formula & system & theory & remark & result \\
\hline
α-cristobalite SiO2(101) with 4.9 single silanols per nm² & reaction O-SiMe3* + OH → O-SiMe2(OH)* + Me (ligand's substitution by a radical; following O-H* + SiMe3(NMe2) → O-SiMe3* + HNMe2; the grafted Si is bonded to one O of the surface), 1.63 nm² cell & ωB97M-V//r2SCAN+rVV10 & not checked against measurements; a barrierless path may exist; other bonds change too & E$_{a}$ from an intermediate 1.45 eV; apparent activation energy (TS relative to the separated reactants) 0.12 eV; reverse barrier from an intermediate 2.05 eV \\
H-terminated Si(001)-(2×1) except at the reaction site & reaction Si3H8(g) → SiH(SiH3)2* + H* (dissociative adsorption) at the two atoms of one dimer (bare Si and bare Si), 2.36 nm² surface cell & HSE06-D3(BJ)//r2SCAN+rVV10 with a CCSD(T) cluster correction & r2SCAN+rVV10 missed its lab check on barriers & activation barrier relative to the adsorbed state 0.36 eV; apparent activation energy (TS relative to the separated reactants) -0.28 eV; reverse activation energy 2.50 eV; energetic span of the reaction path (largest rise from any state to a later one) 0.36 eV \\